Computed values

1. gaseous PCl2(OMe): PBE0-D3(BJ) P-Cl bond length (central atom to ligand) 2.078 Å, P-O bond length (central atom to ligand) 1.591 Å, intrinsic atomic orbital (IAO) charge of the central P atom 0.93 e, QTAIM charge on the central P 1.88 e
2. gaseous PCl2(OEt)⁻, doublet, anion of: dichloro(ethoxy)phosphine: ωB97X-D3(BJ) centre-to-ligand P–Cl distance 2.398 Å, distance between the phosphorus and oxygen atoms 1.624 Å, angle between two P–Cl bonds 157 deg, minimum bond angle θ(Cl–P–O) 91 deg, largest angle subtended at P by Cl and O 92 deg
3. gaseous PCl2(NEt2)⁺, doublet, cation of: dichloro(diethylamino)phosphine: ωB97X-D3(BJ) (remark: the ion is at best metastable) centre-to-ligand P–Cl distance 1.976 Å, distance between the phosphorus and nitrogen atoms 1.639 Å, angle between two P–Cl bonds 108 deg, Cl–P–N angle 108 deg
4. gaseous PCl3⁺, doublet, cation of: phosphorus trichloride: ωB97X-D3(BJ) centre-to-ligand P–Cl distance 1.942 Å, angle between two P–Cl bonds 111 deg
5. gaseous PCl⁺, doublet, cation of: phosphorus monochloride: ωB97X-D3(BJ) distance between the phosphorus and chlorine atoms 1.894 Å
6. gaseous PCl2(OSiMe3): PBE0-D3(BJ) P-Cl bond length (central atom to ligand) 2.085 Å, P-O bond length (central atom to ligand) 1.573 Å, intrinsic atomic orbital (IAO) charge of the central P atom 0.95 e, QTAIM charge on the central P 1.88 e
7. gaseous PCl2(OtBu), name: (tert-butoxy)dichlorophosphine: ωB97X-D3(BJ) centre-to-ligand P–Cl distance 2.081 Å, distance between the phosphorus and oxygen atoms 1.576 Å, angle between two P–Cl bonds 98 deg, Cl–P–O angle 104 deg